PET-MAD-S 1.6 (machine-learned potential) run on ordered Hf0.5Ti0.5ZrNbN3 (space group Amm2, #38) finished: formation energy = -1.7 eV/atom
PBEsol+U run on ordered Ba0.5Sr0.5Zr0.5Ti0.5O3 (space group Pmmm, #47) (remark: doubtful: it includes the strain energy of another functional's geometry) finished: energy of mixing from Ba2ZrTiO6 and Sr2ZrTiO6 in the P4/mmm structure = 1.992 meV/atom
DFT-LDA run on PdNiSi2 (space group P21/m), (010) surface, 6.7 Å film finished: density of states within about 0.2 eV of the Fermi level = 0.398 states/eV per atom
DFT (PBE) run on MgAg(10-10) slab (space group R-3m, #166), 6.1 Å thin film (remark: doubtful) finished: density of states within about 0.2 eV of the Fermi level = 0.438 states/eV per atom
DFT-LDA run on Hf3CN2(10-10) slab (space group P-3m1, #164), 5.5 Å thin film finished: surface energy = 3.4 J/m2
PBEsol+D3(BJ) run on ordered Mg0.4Hg0.2Zn0.4Te (space group R3m, #160) finished: mean electron effective mass = 0.09 m_e
DFT (PBE) run on SrAl2Si2 (space group P-3m1, #164), Zn substituting for Al, 1 in every 12 substituted finished: lattice constant a = 4.198 Å, lattice constant c = 7.464 Å, mean distance from the doped site to its 4 nearest neighbours = 2.566 Å, change in volume per atom = -0.024 %
DFT (PBE) run on ordered Sn0.5Ge0.5Se0.25Te0.75 (space group Cm, #8) finished: volume = 30 Å³/atom
DFT (PBE) run on ordered In0.5Ga0.5AlO3 (space group R3, #146) (remark: doubtful: it includes the strain energy of another functional's geometry) finished: formation energy = -2.3 eV/atom
AM05 run on YScCu2 (space group P4/mmm, #123) finished: bulk modulus = 89 GPa
PBE+D3(BJ) run on As2S3 (arsenic(III) sulfide) (space group C2/m, #12), Sn substituting for As (6-fold site), 1 in every 12 substituted (remark: doubtful: the moment doesn't fit the electron count, so bands are partly filled on this k-mesh) finished: net spin moment of the cell = 0.667 μB, largest spin moment on one atom = 0.102 μB
HSE06 hybrid DFT run on Pb4SnSeTe4(100) slab (space group Imm2, #44), 9.1 Å thin film finished: computed smallest direct gap = 1.233 eV
WC run on CoCu2 (space group I4/mmm) finished: density of states within about 0.2 eV of the Fermi level = 0.809 states/eV per atom, mean Fermi velocity = 3.577 10⁵ m/s, spin polarisation near the Fermi level = -59.91 %, largest spin moment on one atom = 1.572 μB
SevenNet-0 (machine-learned potential) run on Ba2CaPbTi4O12 (space group I4mm, #107) finished: highest zone-centre vibration of the computed cell = 810.7 cm⁻¹, energy of mixing from BaPbTi2O6 and BaCaTi2O6 in the P4mm structure = 2.022 meV/atom
r2SCAN meta-GGA run on GdS (space group Fm-3m), (110) surface, 9.8 Å film (remark: not the ground state) finished: work function = 3.1 eV
PET-OMAD-S (machine-learned potential) run on AuCu2Sn (space group Ama2, #40) finished: volume = 16 Å³/atom
DFT (PBE) run on SnGe2STe2(010) slab (space group Cm, #8), 8.4 Å thin film finished: surface energy = 0.2 J/m2
PBEsol+D3(BJ) run on Cu3Sn (space group P63/mmc, #194), Pb substituting for Sn, 16.7% Pb doping finished: density of states within about 0.4 eV of the Fermi level = 0.266 states/eV per atom
DFT (PBEsol) run on Li2FeCoO4 (space group R-3m, #166), Mg substituting for Li, 1 in every 8 substituted (remark: doubtful) finished: substitution energy = -0.3 eV
DFT-LDA run on SnSi2C3(100) slab (space group Imm2, #44), 9.7 Å thin film finished: computed band gap = 0.3 eV
DFT-LDA run on ordered Mg0.8Zn0.2O (space group Immm, #71) (remark: without LO-TO splitting) finished: highest zone-center phonon frequency = 628 cm-1
DFT-LDA run on TaNb2Al9 (space group Immm, #71) (remark: doubtful: it includes the strain energy of another functional's geometry) finished: formation energy = -0.4 eV/atom
DFT (PBEsol) run on Zn2NCl (space group Pna21), (010) surface, 7.3 Å film finished: surface energy = 0.8 J/m2
PET-OMat-S (machine-learned potential) run on CuSn4(110) slab (space group Ccce, #68), 5.5 Å thin film finished: surface energy = 0.3 J/m2